Task: estimate the TPSSh result for Rb2BaCd2SeS3 (space group Cm) (remark: doubtful: it includes the strain energy of another functional's geometry).
Answer: energy of mixing from Rb2BaCd2Se4 and Rb2BaCd2S4 in the C2/m structure 5.602 meV/atom

Task: estimate the r²SCAN result for Rb2BaCd2Se2S2 (space group Cm).
Answer: energy of mixing from Rb2BaCd2Se4 and Rb2BaCd2S4 in the C2/m structure 2.323 meV/atom